## AlBN2 in Pmm2, under 4 GPa pressure
r²SCAN+D3(BJ) results
average electron effective mass: 0.46 m₀

## Zn2GaIn3O8 in Cm
DFT (LDA) results
average electron effective mass: 0.16 m₀